[r2SCAN+rVV10] KNa2LaBr6 in R3: closest Na–Br contact distance = 2.89 Å, closest La–Br contact distance = 2.95 Å, closest K–Br contact distance = 3.18 Å
[r2SCAN+rVV10] InGdTeSe in R3m: closest Gd–Se contact distance = 2.89 Å, closest Gd–Te contact distance = 3.12 Å, closest In–Te contact distance = 3.30 Å
[DFT (r2SCAN)] Zn4Ni5Nb in P4/mmm: closest Ni–Zn contact distance = 2.48 Å, closest Nb–Ni contact distance = 2.69 Å
[DFT (r2SCAN)] SnRh3Mg3 in R-3m: closest Mg–Rh contact distance = 2.68 Å, closest Rh–Sn contact distance = 2.68 Å
[DFT (r2SCAN)] AuCo2Hf3 in P4/mmm: closest Hf–Co contact distance = 2.75 Å, closest Hf–Au contact distance = 2.94 Å
[DFT (r2SCAN)] CaUO8Se2 in P-1: closest Se–O contact distance = 1.67 Å, closest U–O contact distance = 1.78 Å, closest Ca–O contact distance = 2.33 Å
[r2SCAN+rVV10] Tl2In2TeSe3 in Fmm2: closest In–Se contact distance = 2.62 Å, closest In–Te contact distance = 2.80 Å, closest Tl–Se contact distance = 3.47 Å
[r2SCAN+rVV10] C11H10N2O in Cc: closest C–H contact distance = 1.08 Å, closest C–O contact distance = 1.23 Å, closest C–N contact distance = 1.38 Å, NN C–C separation = 1.39 Å, NN N–N separation = 1.42 Å